Simulation summary

Q: What does r2SCAN+U give for Ba2NbMoO6 [Fm-3m]?
A: The shear modulus μ is 96.5 GPa, the Young's modulus is 243 GPa, the Poisson ratio is 0.26, the ρ_calc is 6.67 g/cc, the bulk modulus B is 166 GPa and the Ranganathan–Ostoja-Starzewski anisotropy index is 0.14.

Task: estimate the r2SCAN+U result for CaMn2O2(PO4)2 [Fddd].
Answer: shear modulus μ 88.5 GPa, Young's modulus 220 GPa, Poisson ratio 0.24, ρ_calc 3.91 g/cc, bulk modulus B 140 GPa and Ranganathan–Ostoja-Starzewski anisotropy index 0.26

Q: What does r2SCAN+rVV10 give for Ca2LaYTe4 [P2/m]?
A: The shear modulus μ is 29.1 GPa, the Young's modulus is 73.6 GPa, the Poisson ratio is 0.26, the ρ_calc is 5.41 g/cc, the bulk modulus B is 51.7 GPa and the Ranganathan–Ostoja-Starzewski anisotropy index is 1.9.

Task: estimate the DFT-r2SCAN result for InN3O9 [#9].
Answer: shear modulus μ 9.4 GPa, Young's modulus 22.4 GPa, Poisson ratio 0.19, ρ_calc 2.55 g/cc, bulk modulus B 11.3 GPa and Ranganathan–Ostoja-Starzewski anisotropy index 2.5

Task: estimate the r2SCAN+rVV10 result for Ga2BaSiSe6 [#1].
Answer: shear modulus μ 17.3 GPa, Young's modulus 44.6 GPa, Poisson ratio 0.29, ρ_calc 4.94 g/cc, bulk modulus B 34.2 GPa and Ranganathan–Ostoja-Starzewski anisotropy index 2.1
Measurements on Ga2BaSiSe6 (trigonal, R3) find a density of 4.984 g/cm³ (calculated from X-ray cell).

Task: estimate the r2SCAN+rVV10 result for Y3LaTe4 [#65].
Answer: shear modulus μ 25.3 GPa, Young's modulus 67.2 GPa, Poisson ratio 0.33, ρ_calc 6.32 g/cc, bulk modulus B 66.5 GPa and Ranganathan–Ostoja-Starzewski anisotropy index 7.6

Q: What does DFT-r2SCAN give for Ni3Fe [#44]?
A: The shear modulus μ is 78.0 GPa, the Young's modulus is 208 GPa, the Poisson ratio is 0.33, the ρ_calc is 8.87 g/cc, the bulk modulus B is 206 GPa and the Ranganathan–Ostoja-Starzewski anisotropy index is 0.33.

Q: What does DFT-r2SCAN give for BaNbO3 [P63/mmc]?
A: The shear modulus μ is 62.9 GPa, the Young's modulus is 163 GPa, the Poisson ratio is 0.29, the ρ_calc is 6.35 g/cc, the bulk modulus B is 131 GPa and the Ranganathan–Ostoja-Starzewski anisotropy index is 0.30.